| Crystal | Symmetry | Method | V/N [A^3/atom] |
|---|---|---|---|
| Se1 Te1 Zr2 | Amm2 | HSE06 | 22 |